formula; case; theory; remark; ⁶⁹Ga isotropic hyperfine coupling [MHz]; ⁶⁹Ga anisotropic hyperfine parameter b (A∥ = a + 2b) [MHz]
GaN; Ni interstitial (Ni(i)), charge +1, spin 1/2, about Cs symmetry, nucleus: Ga with 4 N at 1.90 to 2.04 Å and 1 Ni at 2.38 Å, 2.38 Å from the atom with the most spin; HSE; the isotropic part lacks core polarization; -14.6; 3.32